Calculations on FeCr3N4 in P4/mmm with r²SCAN yield a net magnetization of 0.00 Bohr magnetons per atom. Calculations on Mg2PtTi2O8 in C2/m with HSE06 yield a net magnetization of 0.00 Bohr magnetons per atom. With r²SCAN, we obtain for hexagonal NiPd2Zr in P63/mmc a net magnetization of 0.00 Bohr magnetons per atom. With r2SCAN+U, we obtain for monoclinic MoO3 in Pc a net magnetization of 0.00 Bohr magnetons per atom. With r²SCAN, we obtain for YNi4Zn in Cmmm a net magnetization of 0.00 Bohr magnetons per atom. With r²SCAN, we obtain for tetragonal N4Sc4Zr in I4/m a net magnetization of 0.00 Bohr magnetons per atom. Calculations on triclinic O3TiTl2 in P-1 with HSEsol yield a net magnetization of 0.00 Bohr magnetons per atom. With r2SCAN+rVV10, we obtain for K8Na2In2OS7 in P1 a net magnetization of 0.00 Bohr magnetons per atom. Calculations on tetragonal Cs2F4Te in P4/mmm with r2SCAN+rVV10 yield a net magnetization of 0.00 Bohr magnetons per atom. Calculations on orthorhombic Ga2Se5Sr2 in Pna21 with r²SCAN yield a net magnetization of 0.00 Bohr magnetons per atom. Calculations on C12As4N12BrF31 in P1 with HSE06+D3 yield a net magnetization of 0.00 Bohr magnetons per atom. With HSE06, we obtain for rhombohedral MgO2Ti in R-3m a net magnetization of 0.00 Bohr magnetons per atom. Calculations on orthorhombic K2SnCl4·H2O in Pnma with r2SCAN+rVV10 yield a net magnetization of 0.00 Bohr magnetons per atom. Calculations on rhombohedral GaS in R3m with rev-vdW-DF2 yield a net magnetization of 0.00 Bohr magnetons per atom. Calculations on triclinic Ba4PdPt3Si4 in P1 with r²SCAN yield a net magnetization of 0.00 Bohr magnetons per atom. Calculations on 3R-AgO2Sc with r²SCAN yield a net magnetization of 0.00 Bohr magnetons per atom.